Computed values

With the mean of r2SCAN and BEEF-vdW, we obtain for oxygen adsorbed on a single atomic layer of molybdenum over rhodium on rhenium (0001) a O adsorption energy from 1/2 to 1 ML of -3.77 eV and an energy of swapping the top two layers under oxygen of 0.77 eV/atom.
Calculations on O/Pt/Pd/Pt(111) at +4% strain with r2SCAN (our DFT code, four layers) yield a O adsorption energy from 1/2 to 1 ML of -0.04 eV.
Calculations on an O-covered Cu monolayer on Cu/Co(0001) under a strain of +3% with HSE06 (VASP) yield a O adsorption energy from 1/2 to 1 ML of 2.14 eV.
Calculations on oxygen on a monolayer of Re on Os on Ru(0001) at +0.6% strain with RPA (VASP) yield a O adsorption energy from 1/2 to 1 ML of -2.96 eV.
Calculations on oxygen on the (0001) face of zirconium subjected to +0.7% strain with BEEF-vdW (Quantum ESPRESSO, free layers: 3, k points: 12, layers: 7) yield a O adsorption energy from 1/2 to 1 ML of -5.11 eV.
Calculations on O/Nb/Ir/Nb(110) at -2% strain with r2SCAN (our DFT code, free layers: 2, layers: 6) yield a O adsorption energy from 1/2 to 1 ML of -4.03 eV.
With HSE06 (VASP, free layers: 2, k points: 12, layers: 4), we obtain for oxygen on a monolayer of Ru on Rh(111) at +0.7% strain a O adsorption energy from 1/2 to 1 ML of -1.84 eV.
Calculations on O_ads on Ir(111) covered with one monolayer of Cu with HSE06 (our DFT code) yield a O adsorption energy from 1/2 to 1 ML of 0.81 eV.